r2SCAN run on Sc3ZrN (P6_3/mmc) (remark: the magnetic order is undecided) finished: total magnetic moment per atom = 0.00 μ_B/atom